Calculated properties

Crystal & Space group & System & Functional & Remark & Theoretical direct band gap [eV] \\
\hline
Fr2Se & - & (110) film, about 15 Å thick, with Rb for the outermost Fr & HSE12 & - & 2.370 \\
CsMgBr₃ (caesium magnesium bromide) & P6₃/mmc, no. 194 & (101̄0) facet, 13.1 Å film & HSE06 hybrid DFT & - & 5.342 \\
(0 1 0) PbSnSTe surface & #8 & 8.6 Å slab & r2SCAN meta-GGA & - & 1.219 \\
(1 0 1) PtTe surface & #131 & 13.6 Å slab & r2SCAN meta-GGA & doubtful: the gap is so narrow that the bands may be crossed or inverted & 0.645 \\
barium hexafluoroplumbate(IV) (BaPbF$_{6}$) & #148 & - & sX-LDA & - & 5.571 \\
Sr$_{2}$Sb$_{2}$Te & - & thin (101)-oriented layer, around 12 Å in thickness, indices relative to the ordered structure's axes, outermost Sb exchanged for Bi & DFT (PBEsol) & doubtful: the gap is so narrow that the bands may be crossed or inverted & 0.105 \\
BiInTe$_{3}$ & #11 & isolated sheet, 2-layer & HISS & - & 1.274 \\
(0 0 1) tetragonal caesium perrhenate surface & #141 & 14.7 Å slab & DFT-LDA & - & 4.083 \\
(11-20) RbHgBiBr$_{6}$ surface & #149 & 3.7 Å slab & HSEsol & - & 3.701 \\
strontium metatantalate (SrTa$_{2}$O$_{6}$) & - & thin (010)-oriented layer, around 8 Å in thickness, indices relative to the ordered structure's axes, outermost Ta exchanged for Sb & DFT-LDA & - & 2.394 \\
K4ZnSb2 & R-3m & - & HSE06 hybrid DFT & - & 1.486 \\
SbSeCl & #11 & isolated sheet, 3-layer & HSE12s & - & 1.686 \\
Cs2In2As2S & - & (110) film, about 12 Å thick (on the ordered crystal's own axes), with Tl for the outermost Cs & DFT-LDA & - & 1.304 \\
Cd$_{2}$Hg$_{2}$STe$_{3}$ & #8 & - & HISS & - & 0.592 \\
ZrTiGe$_{2}$O$_{8}$ & #35 & - & mTASK & - & 3.166 \\
(1 0 0) Pb$_{5}$S$_{3}$Se$_{2}$ surface & #12 & 12.2 Å slab & HSE06 hybrid DFT & - & 1.524 \\